Computed values

With DFT (LDA), we obtain for As3Ge2Hg2P [P1] (remark: doubtful: it includes the strain energy of another functional's geometry) an energy relative to the C2 order with 50% unlike pairs of 1.568 meV/atom.